First-principles data

| Compound | Space group | Case | measured | Theory | Surface formation energy [J m-2] |
|---|---|---|---|---|---|
| InMoO4(0001) surface | P-3m1 | terminated by a half-occupied layer of In over O | - | r²SCAN+U | 0.15 |
| La2Mo3O12 | C2/c | (010) surface, ending in 4 O over 2 O | - | r2SCAN meta-GGA | 0.49 |
| La2TeS2 | P-3m1 | (0001) surface, ending in S over La | - | r²SCAN+rVV10 | 0.61 |
| Rb2LiLa(BO3)2(10-2) surface | P2_1/c | terminated by Li over O | - | r2SCAN meta-GGA | 0.56 |
| K2Co(CO3)2·4H2O | P21/c | (10-2) surface, ending in H over K | - | r²SCAN+U+rVV10 | 0.39 |
| NdRu2P2 | I4/mmm | (101) surface, ending in P over Ru | - | r2SCAN meta-GGA | 1.65 |
| Ca2Bi2O5(100) surface | P-1 | terminated by Bi over O | - | r2SCAN meta-GGA | 0.44 |
| BeAs2(11-1) surface | C2/c | terminated by Be3As3 over 4 As | - | r2SCAN meta-GGA | 0.71 |
| face-centered cubic Pt(110) surface | - | terminated by a half-occupied layer of Pt over Pt | Pt (Fm-3m): mean surface energy 2.28 J/m² (solid at melting point) | r2SCAN meta-GGA | 1.90 |
| Y3C(011) surface | Immm | terminated by a half-occupied layer of Y over Y and C | - | r²SCAN+rVV10 | 1.12 |
| Pr2O2Se(0001) surface | P-3m1 | terminated by O over Pr | - | r2SCAN meta-GGA | 1.01 |
| SrCaLaBiO6(010) surface | Pc | terminated by O over O and LaO | - | r2SCAN meta-GGA | 1.15 |
| scheelite SrWO4(001) surface | I4_1/a | terminated by 2 O over SrW | - | r2SCAN meta-GGA | 0.55 |
| Zr3Fe | C2/m | (100) surface, ending in Zr over 2 Zr | - | r2SCAN meta-GGA | 1.41 |
| SrCaCuSi3(010) surface | Fmmm | terminated by a half-occupied layer of SrCa over CuSi3 | - | r2SCAN meta-GGA | 1.22 |
| Ba4Zr3S10 | I4/mmm | (001) surface, ending in S over Ba | - | r²SCAN+rVV10 | 0.46 |